Simulation summary

- 4H-CSi, hydrogen–scandium complex (H_i–Sc_Si), quasi-cubic (k) Si site, total magnetic moment 1 μB for q = -1 and 0 μB for q = -2, metastable configuration for q = -1: hybrid DFT (HSE06) (remark: one charge is never the lowest (negative U); such values missed their lab check) emission FWHM at 0 K for electron capture in charge state -1 0.51 eV, emission bandwidth at 0 K for hole capture by a center of charge -2 0.33 eV